(10-14) NiCl2, ligand transfer Cl* + CH3COOH → CH3COO* + HCl, which hands CH3COO to a top Ni atom (originally bonded to 5 Cl), 1.44 nm² supercell; r2SCAN+rVV10; zero-point correction to the activation barrier (from the adsorbed state): -0.12 eV; zero-point correction to the transition-state energy (relative to the separated reactants): -0.08 eV; zero-point correction to the adsorption energy before reaction: 0.05 eV; zero-point correction to the reaction energy (from the separated reactants to the separated products): -0.12 eV
2×1-reconstructed Si(001), otherwise H-terminated, reaction GeCl4(g) → GeCl3* + Cl* (dissociative adsorption) at neighbouring atoms of two dimers in one row (bare Si and bare Si), 2.36 nm² supercell; r2SCAN+rVV10; zero-point correction to the activation barrier (from the adsorbed state): -0.01 eV; zero-point correction to the transition-state energy (relative to the separated reactants): 0.00 eV; zero-point correction to the adsorption energy before reaction: 0.01 eV; zero-point correction to the reaction energy (from the separated reactants to the product): 0.03 eV
diamond(001)-2×1 with the rest of the surface covered by H, reaction BH2* → BH* + H* (decomposition of an adsorbed fragment; the group's H moves to a surface C atom that is bonded to its site) at the two atoms of one dimer (C-BH2 and bare C), 1.01 nm² supercell; r2SCAN+rVV10 (remark: the surface rearranged as it relaxed); zero-point correction to the activation barrier: -0.06 eV
GaN(0001) 2×2 (N adatoms, H-covered), reaction NH2(g) + H* → NH3(g) (abstraction by a radical) at a surface N adatom, 1.05 nm² supercell; r2SCAN+rVV10 (remark: the saddle covers only part of the step; the saddle may be that of another motion); zero-point correction to the activation barrier (from the start of the path): -0.09 eV; zero-point correction to the transition-state energy (relative to the separated reactants): 0.12 eV
(100) LiF, ligand transfer F* + Htfac → tfac* + HF (tfac = trifluoroacetylacetonate), which hands tfac to a top Li atom (originally bonded to 5 F), 1.18 nm² supercell; r2SCAN+rVV10 (remark: the saddle may be that of another motion); zero-point correction to the activation barrier (from the adsorbed state): -0.01 eV; zero-point correction to the transition-state energy (relative to the separated reactants): -0.01 eV
NiO(100) at zero adsorbate coverage, ligand transfer O* + SF4 → O-SF3* + F*, which hands F to a top Ni atom (originally bonded to 5 O), 1.38 nm² supercell; r2SCAN+rVV10; zero-point correction to the activation barrier (from the adsorbed state): 0.00 eV; zero-point correction to the transition-state energy (relative to the separated reactants): 0.01 eV; zero-point correction to the adsorption energy before reaction: 0.01 eV; zero-point correction to the reaction energy (from the separated reactants to the product): 0.02 eV
α-cristobalite SiO2(101) surface with 4.9 single silanol groups/nm², reaction Ge-O-H* + GaMe3 → Ge-O-GaMe2* + CH4 (next cycle's ligand exchange; following O-H* + GeCl4 → O-GeCl3* + HCl and then O-GeCl3* + H2O → O-GeCl2(OH)* + HCl and then O-GeCl2(OH)* + H2O → O-GeCl(OH)2* + HCl and then O-GeCl(OH)2* + H2O → O-Ge(OH)3* + HCl; the grafted Ge is bonded to one O of the surface), cell area 1.63 nm²; r2SCAN+rVV10; zero-point correction to the activation barrier (from the adsorbed state): -0.10 eV; zero-point correction to the transition-state energy (relative to the separated reactants): -0.03 eV; zero-point correction to the adsorption energy before reaction: 0.07 eV; zero-point correction to the reaction energy (from the separated reactants to the separated products): 0.04 eV
Ti(0001) with 7.6 F per nm² on its terrace, etch step *TiF2 + *F → TiF3(g) (the Ti is an adatom, and takes F from the terrace), 1.19 nm² cell; r2SCAN+rVV10 (remark: r2SCAN+rVV10's magnetism here may be an artefact); zero-point correction to the activation barrier: -0.04 eV
(001) surface of monoclinic HfO2, hydroxylated with 7.6 bridging OH per nm², reaction O-H* + O-Si(SiCl3)Cl2* → (O)2Si(SiCl3)Cl* + HCl (later ligand exchange; following O-H* + Si2Cl6 → O-Si(SiCl3)Cl2* + HCl; the grafted Si is bonded to two O and one OH of the surface; SiCl3 = trichlorosilyl), cell area 1.06 nm²; r2SCAN+rVV10 (remark: the saddle covers only part of the step; the saddle may be that of another motion); zero-point correction to the activation barrier: 0.00 eV
Co(0001) whose terrace holds 1.2 F atoms per nm², etch step *Co + *F → CoF(g) (the Co is an adatom, and takes F from the terrace), 0.84 nm² supercell; r2SCAN+rVV10; zero-point correction to the activation barrier (from an intermediate): -0.03 eV
(-111) surface of monoclinic ZrO2, hydroxylated with 4.5 bridging OH per nm², reaction O-Ti(OiPr)3* + H2O → O-Ti(OH)(OiPr)2* + iPrOH (co-reactant's ligand exchange; following O-H* + Ti(OiPr)4 → O-Ti(OiPr)3* + iPrOH; the grafted Ti is bonded to two O of the surface), cell area 1.33 nm²; r2SCAN+rVV10; zero-point correction to the activation barrier (from the adsorbed state): -0.06 eV; zero-point correction to the transition-state energy (relative to the separated reactants): 0.02 eV; zero-point correction to the adsorption energy before reaction: 0.08 eV; zero-point correction to the reaction energy (from the separated reactants to the separated products): 0.03 eV
clean AlN(0001)-(2×2) surface with Al adatoms, reaction NH2N(CH3)2(g) → NH2* + N(CH3)2* (dissociative adsorption; NH2 goes to the Al rest atom and N(CH3)2 to the Al adatom) at an adatom and the nearest rest atom (bare Al and bare Al), cell area 1.00 nm²; r2SCAN+rVV10; zero-point correction to the activation barrier (from the adsorbed state): -0.08 eV; zero-point correction to the transition-state energy (relative to the separated reactants): -0.03 eV; zero-point correction to the adsorption energy before reaction: 0.05 eV; zero-point correction to the reaction energy (from the separated reactants to the product): -0.02 eV
H/Ge(110) at a coverage of one H on every top-layer Ge atom, etch step (*Ge)(*GeH)GeF2 + HF(g) + HF(g) → (*GeH)GeF3 + *GeH + HF(g) (HF breaking the Ge-Ge back bond, with a second HF as the proton's relay; once the site has reacted with 1 HF), cell area 1.36 nm²; r2SCAN+rVV10 (remark: the relay never takes the proton); zero-point correction to the activation barrier (from the adsorbed state): -0.12 eV; zero-point correction to the transition-state energy (relative to the separated reactants): 0.03 eV
(0001) LaF3, ligand transfer F* + SiI4 → I* + SiFI3, which hands I to a top La atom (originally bonded to 9 F), 1.33 nm² supercell; r2SCAN+rVV10 (remark: other bonds change too); zero-point correction to the activation barrier (from the adsorbed state): -0.01 eV; zero-point correction to the transition-state energy (relative to the separated reactants): 0.00 eV; zero-point correction to the reaction energy (from the separated reactants to the separated products): 0.02 eV
β-Si3N4(10-10) with 4.5 NH2 and 4.5 NH per nm², etch step (*N)2Si(OH)2 + H2O(g) → (*N)Si(OH)3 + *NH (H2O breaking the Si-N back bond; once the site has reacted with 1 H2O), 1.32 nm² cell; r2SCAN+rVV10; zero-point correction to the activation barrier (from the adsorbed state): -0.08 eV; zero-point correction to the transition-state energy (relative to the separated reactants): 0.00 eV; zero-point correction to the adsorption energy before reaction: 0.08 eV; zero-point correction to the reaction energy (from the separated reactants to the product): 0.10 eV
Ti-terminated TiN(111) surface, free of adsorbates, etch step CH3F(g) → CH3 (on 3 Ti) + F (on 3 Ti) (CH3F breaking its C-F bond), 0.93 nm² supercell; r2SCAN+rVV10 (remark: its electronic state is in doubt; r2SCAN+rVV10's magnetism here may be an artefact); zero-point correction to the activation barrier (from the adsorbed state): -0.08 eV; zero-point correction to the adsorption energy before reaction: 0.03 eV; zero-point correction to the reaction energy (from the separated reactants to the product): -0.07 eV
clean tantalum (110) surface, reaction C5H5* → C5H4* + H* (ligand's decomposition on a metal; following CpH → C5H5* + H), 1.23 nm² supercell; r2SCAN+rVV10; zero-point correction to the activation barrier: -0.16 eV; zero-point correction to the reaction energy: -0.10 eV
4H-SiC(0001) with one H adatom on each top-layer Si, reaction Si-H* + AlMe3 → Si-AlMe2* + CH4 (ligand exchange on a hydrogen-ended surface), cell area 0.98 nm²; r2SCAN+rVV10 (remark: on the hexagonally stacked one of this polytype's two terraces); zero-point correction to the activation barrier (from the adsorbed state): 0.00 eV; zero-point correction to the transition-state energy (relative to the separated reactants): 0.04 eV; zero-point correction to the adsorption energy before reaction: 0.04 eV; zero-point correction to the reaction energy (from the separated reactants to the separated products): 0.08 eV
α-Al2O3(0001), hydroxylated, 15.3 bridging OH groups/nm², reaction O-H* + Cu(acac)2 → O-Cu(acac)* + Hacac (first ligand exchange), 1.37 nm² supercell; r2SCAN+rVV10 (remark: the saddle may be that of another motion); zero-point correction to the activation barrier (from the adsorbed state): -0.03 eV; zero-point correction to the transition-state energy (relative to the separated reactants): -0.03 eV
hydroxylated anatase TiO2(001) with 4.7×10¹⁴ cm⁻² terminal OH groups, reaction O-H* + O-Ti(OEt)3* → (O)2Ti(OEt)2* + EtOH (later ligand exchange; following O-H* + Ti(OEt)4 → O-Ti(OEt)3* + EtOH; the grafted Ti is bonded to one O and one OH of the surface), 1.28 nm² supercell; r2SCAN+rVV10; zero-point correction to the activation barrier: -0.14 eV; zero-point correction to the reaction energy (to the separated products): -0.07 eV
clean aluminum (111) surface, reaction B2H6 → H* + B2H5* (dissociative adsorption), 1.10 nm² supercell; r2SCAN+rVV10; zero-point correction to the activation barrier (from the adsorbed state): -0.18 eV; zero-point correction to the transition-state energy (relative to the separated reactants): -0.16 eV; zero-point correction to the adsorption energy before reaction: 0.02 eV; zero-point correction to the reaction energy (from the separated reactants to the product): -0.10 eV
otherwise clean GaP(110), reaction H2(g) + CH3* → H* + CH4(g) (exchange with a surface group; the molecule's H atom bonds to the surface group's C atom, and the rest of the molecule stays on the surface) at a surface Ga atom, a neighbouring P bears H, 1.25 nm² cell; r2SCAN+rVV10 (remark: a state may be no true minimum); zero-point correction to the activation barrier (from the adsorbed state): 0.03 eV; zero-point correction to the adsorption energy before reaction: 0.04 eV
bare Rh(111), reaction Me* → CH2* + H* (ligand's decomposition on a metal; following CH4 → Me* + H), 0.99 nm² cell; r2SCAN+rVV10 (remark: r2SCAN+rVV10's magnetism here may be an artefact); zero-point correction to the activation barrier (from the start of the path): -0.11 eV
otherwise bare GaSb(110), reaction AsH3(g) + CH3* → AsH2* + CH4(g) (exchange with a surface group; the molecule's H atom bonds to the surface group's C atom, and the rest of the molecule stays on the surface) at a surface Ga atom, Sb-H at a neighbouring site, 1.58 nm² periodic surface cell; r2SCAN+rVV10; zero-point correction to the activation barrier (from the adsorbed state): -0.07 eV; zero-point correction to the transition-state energy (relative to the separated reactants): -0.02 eV; zero-point correction to the adsorption energy before reaction: 0.05 eV; zero-point correction to the reaction energy (from the separated reactants to the separated products): 0.07 eV